Calculated properties

Ti₂CN [#166] was studied in PBEsol, at 300 K with vibrations, where its PBEsol volume at 300 K including vibrational effects equals 9.69 Å³ per atom.
Al₈Mo₃ [#12] was studied in PBEsol, at 300 K with vibrations, where its PBEsol volume at 300 K including vibrational effects equals 14.99 Å³ per atom.